First-principles data

When AlCa2FeO3P [P4/nmm] is calculated with r²SCAN, the bulk modulus is 109 GPa.